Computed values

Compound, Symmetry, System, Functional, Workfunction [eV]
trigonal CoPdSb2(10-10) surface, P-3m1, 17.1 Å film, rev-vdW-DF2, 4.80